DFT results

the gas-phase dissociative ionization e⁻ + tBuCl → CH3CClCH3⁺ + CH3 + 2 e⁻, parent molecule: tert-butyl chloride by B2GP-PLYP-D3(BJ)//ωB97X-D3(BJ) (remark: this method's mean absolute error is over its lab check's limit) → thermochemical threshold energy at 0 K 10.77 eV
gas-phase dissociative electron attachment e⁻ + c-C4H6F2 → C4H5F2⁻ (SMILES FC1(F)[CH]CC1) + H, parent molecule: 1,1-difluorocyclobutane by B2GP-PLYP-D3(BJ)//ωB97X-D3(BJ) (remark: not checked against measurements) → thermochemical threshold energy at 0 K 3.19 eV
gas-phase EI fragmentation YOCl + e⁻ → [YO]⁺ + Cl + 2e⁻ by CCSD(T)//ωB97X-D3(BJ) (remark: not checked against measurements) → thermochemical threshold energy at 0 K 10.74 eV
the gas-phase dissociative electron attachment e⁻ + SbH2(SiH3) → SbH2 + SiH3⁻ by ωB97M-V//ωB97X-D3(BJ) (remark: not checked against measurements) → thermochemical threshold energy at 0 K 1.01 eV
gas-phase dissociative ionization e⁻ + Rh(Me-amd)(CO)2 → Rh(CO)2⁺ + Me-amd + 2 e⁻, Me-amd: N,N'-dimethylacetamidinato by B2GP-PLYP-D3(BJ)//ωB97X-D3(BJ) (remark: not checked against measurements; a ground state's spin is unsure) → thermochemical threshold energy at 0 K 12.12 eV
electron ionization of gaseous NiF with loss of a neutral fluorine atom to leave Ni⁺ + 2e⁻ by CCSD(T)//ωB97X-D3(BJ) (remark: not checked against measurements) → thermochemical threshold energy at 0 K 12.07 eV
the gas-phase dissociative ionization e⁻ + FeCpH(CO) → FeH(CO)⁺ + Cp + 2 e⁻ by PBE0-D3(BJ)//ωB97X-D3(BJ) (remark: not checked against measurements) → thermochemical threshold energy at 0 K 10.86 eV
gas-phase ion-pair formation e⁻ + Mo(PhEt)(CO) → Mo(CO)⁻ + PhEt⁺ + e⁻, PhEt: ethylbenzene by ωB97M-V//ωB97X-D3(BJ) (remark: not checked against measurements; the double hybrid and the other functionals disagree; a ground state's spin is unsure; spin-contaminated) → thermochemical threshold energy at 0 K 10.50 eV
gas-phase dissociative electron attachment e⁻ + SiEtCl3 → SiCl3⁻ + C2H5 by PBE0-D3(BJ)//ωB97X-D3(BJ) (remark: not checked against measurements) → thermochemical threshold energy at 0 K 0.90 eV
gas-phase dissociative ionization e⁻ + GaH3(NHMe2) → GaH2(NHMe2) + H⁺ + 2 e⁻ by ωB97M-V//ωB97X-D3(BJ) (remark: not checked against measurements) → thermochemical threshold energy at 0 K 17.01 eV
gas-phase ion-pair formation e⁻ + CF3OCF=CF2 → CF3O⁻ + C2F3⁺ + e⁻, parent molecule: perfluoro(methyl vinyl ether) by B2GP-PLYP-D3(BJ)//ωB97X-D3(BJ) (remark: not checked against measurements; a ground state's spin is unsure) → thermochemical threshold energy at 0 K 10.18 eV
reaction SiH2F(g) + e⁻ → SiH2⁺(g) + F⁻(g) + e⁻ by CCSD(T)//ωB97X-D3(BJ) (remark: not checked against measurements) → thermochemical threshold energy at 0 K 11.13 eV
the gas-phase ion-pair formation e⁻ + ReO(OH) → ReO⁺ + OH⁻ + e⁻ by B2GP-PLYP-D3(BJ)//ωB97X-D3(BJ) (remark: not checked against measurements; a ground state's spin is unsure) → thermochemical threshold energy at 0 K 12.10 eV
electron-impact ion-pair formation from gas-phase C3H6 yielding C2H3⁺ and CH3⁻, parent molecule: propene by r2SCAN-D4//ωB97X-D3(BJ) (remark: not checked against measurements) → thermochemical threshold energy at 0 K 12.84 eV
gas-phase ion-pair formation e⁻ + InMe2(OiPr) → InMe(OiPr)⁺ + CH3⁻ + e⁻ by PBE0-D3(BJ)//ωB97X-D3(BJ) (remark: not checked against measurements) → thermochemical threshold energy at 0 K 8.94 eV
gas-phase dissociative ionization e⁻ + ZnMe(dmae) → ZnMe⁺ + dmae + 2 e⁻, dmae: 2-dimethylaminoethoxo by ωB97M-V//ωB97X-D3(BJ) (remark: not checked against measurements) → thermochemical threshold energy at 0 K 11.45 eV
gas-phase dissociative electron attachment e⁻ + Ni(CO)3(CNMe) → Ni(CO)2(CNMe)⁻ + CO, CNMe: methyl isocyanide by PBE0-D3(BJ)//ωB97X-D3(BJ) (remark: not checked against measurements) → thermochemical threshold energy at 0 K 0.43 eV
gas-phase dissociative ionization e⁻ + AlCl2(SMe) → AlCl2 + SMe⁺ + 2 e⁻ by ωB97M-V//ωB97X-D3(BJ) (remark: not checked against measurements) → thermochemical threshold energy at 0 K 13.02 eV
the gas-phase ion-pair formation e⁻ + GaH2(NHtBu) → GaH2⁻ + NHtBu⁺ (rearranged) + e⁻ by r2SCAN-D4//ωB97X-D3(BJ) (remark: not checked against measurements) → thermochemical threshold energy at 0 K 7.46 eV
the gas-phase dissociative electron attachment e⁻ + NiCl(OH) → Ni(OH)⁻ + Cl by r2SCAN-D4//ωB97X-D3(BJ) (remark: not checked against measurements; a ground state's spin is unsure) → thermochemical threshold energy at 0 K 3.30 eV
electron-impact ion-pair dissociation of gas-phase [InI3]2 into InI3⁺ and InI3⁻ by PBE0-D3(BJ)//ωB97X-D3(BJ) (remark: not checked against measurements) → thermochemical threshold energy at 0 K 7.69 eV
gas-phase DEA process e⁻ + Fe(O2CH) → Fe + O2CH⁻ by ωB97M-V//ωB97X-D3(BJ) (remark: not checked against measurements; a ground state's spin is unsure) → thermochemical threshold energy at 0 K 0.10 eV
reaction RuO2F2(g) + e⁻ → RuO2F⁺(g) + F⁻(g) + e⁻ by r2SCAN-D4//ωB97X-D3(BJ) (remark: not checked against measurements; the double hybrid and the other functionals disagree; a ground state's spin is unsure) → thermochemical threshold energy at 0 K 10.67 eV
the gas-phase ion-pair formation e⁻ + NFBr2 → NFBr⁺ + Br⁻ + e⁻ by r2SCAN-D4//ωB97X-D3(BJ) (remark: not checked against measurements) → thermochemical threshold energy at 0 K 8.18 eV